DFT results

r²SCAN run on LaScTeO6 (P-31c), (10-12) surface, ending in O over 2 O finished: E_surf = 1.04 J/m2
r²SCAN run on anti-rutile dititanium nitride, (110) facet, terminated by Ti over Ti2N2 finished: E_surf = 2.63 J/m2
r²SCAN+rVV10 run on monoclinic Ag3RbTe2 (C2/m), (001) facet, terminated by Rb over Te finished: E_surf = 0.33 J/m2
r²SCAN run on monoclinic Cs3PuO4(OH)2·3H2O (C2/c), (11-1) facet, terminated by H over 2 Cs finished: E_surf = 0.21 J/m2
r²SCAN run on Ti2Ge (P-62m), (10-10) surface, ending in Ti over Ge, Ti and Ti2Ge finished: E_surf = 2.28 J/m2
r²SCAN run on orthorhombic PbNiY (Pnma), (001) facet, terminated by Y over NiPb finished: E_surf = 1.33 J/m2
r²SCAN run on orthorhombic Au2V (Immm), (110) facet, terminated by Au2V over Au2V finished: E_surf = 1.19 J/m2
r²SCAN run on 8H-ZnS (P63mc), (21-30) surface, ending in half a plane of Zn2S2 over Zn3S3 finished: E_surf = 0.67 J/m2
r²SCAN run on trigonal Hf2N2S (P-3m1), (10-10) facet, terminated by half a layer of S over HfN finished: E_surf = 1.57 J/m2
r²SCAN+rVV10 run on orthorhombic CdTlBr3 (Pnma), (101) facet, terminated by Br over Tl finished: E_surf = 0.24 J/m2
r²SCAN run on hexagonal RhAlO3 (P6_3/mmc), (10-11) facet, terminated by half a layer of Rh over 2 O finished: E_surf = 1.96 J/m2
r²SCAN run on Rb2Pt(CN)4 (Imma), (001) surface, ending in 2 N over half a plane of Rb and 2 C finished: E_surf = 0.32 J/m2
r²SCAN run on PbO2 (Pnma), (100) surface, ending in O over O and Pb finished: E_surf = 0.64 J/m2
r²SCAN+rVV10 run on 1T-vanadium diselenide (P-3m1), (10-13) facet, terminated by Se over Se, V and Se finished: E_surf = 0.40 J/m2
r²SCAN run on LaCuW2O8 (P-1), (010) surface, ending in O over O finished: E_surf = 0.60 J/m2
r²SCAN+rVV10 run on triclinic C28H28Cu2I2N6S2 (P-1), (01-1) facet, terminated by 2 H (out of C2H2) over 2 C (out of C2H2) and C2H2 finished: E_surf = 0.12 J/m2
r²SCAN run on tetragonal Co2BaGe2 (I4/mmm), (101) facet, terminated by Ge over Co finished: E_surf = 1.08 J/m2
r²SCAN+U run on hexagonal indium manganite (MnInO3) (P6_3/mmc), (10-10) facet, terminated by MnO2 over In2O2 finished: E_surf = 0.98 J/m2
r²SCAN run on tetragonal Cu2CaO4 (I4_1/a), (101) facet, terminated by half a layer of Cu over Ca finished: E_surf = 1.57 J/m2
r²SCAN+rVV10 run on monoclinic C14H8AgN5 (C2/c), (110) facet, terminated by Ag over N, H and N finished: E_surf = 0.26 J/m2
r²SCAN run on trigonal Cu2CaS2 (P-3m1), (0001) facet, terminated by Cu over S finished: E_surf = 0.43 J/m2
r²SCAN run on orthorhombic FeTaP (Pnma), (001) facet, terminated by Fe over P finished: E_surf = 2.77 J/m2
r²SCAN run on monoclinic cesium yttrium pyrophosphate (CsYP2O7) (P2_1/c), (010) facet, terminated by O over O, O and O finished: E_surf = 0.87 J/m2
r²SCAN run on marcasite-type ruthenium ditelluride, (101) facet, terminated by Te over Ru finished: E_surf = 0.74 J/m2